First-principles data

With r2SCANh, we obtain for Cd2MgO6W (space group C2) a calculated band gap of 3.56 eV. Calculations on Li4CuCl5 (space group P2/c) with r2SCAN yield a formation energy of -1.75 eV per atom.